DFT results

monoclinic GeAs [C2/m]; HSE06, on rev-vdW-DF2's cells; HSE06 bandgap shift ΔEg for +1% in-plane strain: -164 meV